First-principles data

Nb6BC3 in Amm2
functional: BLYP
remark: doubtful: it includes the strain energy of another functional's geometry
E_form: -0.28 eV per atom

NbTi2VSi4 in Pmm2, no. 25
functional: LAK
remark: doubtful: it includes the strain energy of another functional's geometry
E_form: -0.31 eV per atom

Al3As2Sb in Cm, no. 8
functional: PBEsol
E_form: -0.30 eV per atom

NbOS in Cmmm, no. 65
functional: SevenNet-0 (machine-learned potential)
E_form: -1.68 eV per atom

Zn3SeTe2 in P6_3mc, no. 186
functional: PBE
E_form: -0.52 eV per atom

CdZn3Te4 in R3m, no. 160
functional: TPSS
remark: doubtful: it includes the strain energy of another functional's geometry
E_form: -0.39 eV per atom

Mo6GaAs in Pm-3, no. 200
functional: PET-OMAD-S (machine-learned potential)
E_form: -0.16 eV per atom

Cs2Ga2SO3 in R-3m
functional: PBE
E_form: -1.49 eV per atom

MoTiN in Pmn21
functional: RPBE
remark: doubtful: it includes the strain energy of another functional's geometry
E_form: -0.78 eV per atom

In2PSb in R3m
functional: PBE
E_form: -0.13 eV per atom

cadmium chloride (CdCl2) in P4_2/mnm, no. 136
functional: PET-OMat-S (machine-learned potential)
E_form: -1.25 eV per atom
measured: CdCl2 (R-3m): formation enthalpy = -389 kJ/mol (298 K)

Ba3HfTi2O9 in Pmm2, no. 25
functional: PBE
E_form: -3.18 eV per atom

PbSi3Ge4 in P3m1, no. 156
functional: PBE
E_form: 0.16 eV per atom

Pd2Ni3 in Immm, no. 71, ferromagnetic order
functional: LDA
remark: doubtful: it includes the strain energy of another functional's geometry
E_form: 0.11 eV per atom

Er2CoGa8 in P4/mmm, no. 123
functional: PBE
E_form: -0.48 eV per atom

BaSrZr2O6 in R3m
functional: PBEsol
E_form: -3.35 eV per atom

Pb2CGe in R3m, no. 160
functional: PBE
E_form: 0.99 eV per atom

HfSi2GeO8 in P-1, no. 2
functional: PBEsol
E_form: -2.67 eV per atom

HfZrGe2O8 in C222, no. 21
functional: PBEsol
E_form: -2.52 eV per atom

boron arsenide (BAs) in P6_3/mmc, no. 194
functional: SevenNet-0 (machine-learned potential)
remark: doubtful: it includes the strain energy of another functional's geometry
E_form: 0.36 eV per atom

Sc4Al3N7 in R-3m, R-3m order with 29% unlike pairs
functional: SCAN
remark: doubtful: it includes the strain energy of another functional's geometry
E_form: -1.84 eV per atom

HfTiSe6, 2D sheet
functional: PBEsol
E_form: -0.93 eV per atom

AuBiSe2 in R-3m
functional: PET-OMat-S (machine-learned potential)
E_form: -0.12 eV per atom

Ta2Se3S, 2D sheet
functional: revPBE
remark: doubtful: it includes the strain energy of another functional's geometry
E_form: -0.84 eV per atom

Li2VBiO6 in R3, no. 146
functional: PBEsol
E_form: -1.77 eV per atom

Sb4OSe4Te in Cm
functional: r²SCAN+rVV10
remark: doubtful: it includes the strain energy of another functional's geometry
E_form: -0.33 eV per atom

KZnAs in P6_3mc, no. 186
functional: AM05
E_form: -0.31 eV per atom

Sb4Ga3As7 in R3m
functional: LDA
remark: doubtful: it includes the strain energy of another functional's geometry
E_form: 0.04 eV per atom

CaIn2Se4 in I-42m, no. 121
functional: PBE+D3(BJ)
remark: doubtful: it includes the strain energy of another functional's geometry
E_form: -0.83 eV per atom

NbPt2 in Immm
functional: MACE-MPA-0 (machine-learned potential)
E_form: -0.71 eV per atom

LaLuAl2O6 in P4/mmm, no. 123
functional: PBE
E_form: -3.22 eV per atom

Na2Ba6TaBiO12 in R-3, no. 148
functional: PBE
remark: doubtful: it includes the strain energy of another functional's geometry
E_form: -2.46 eV per atom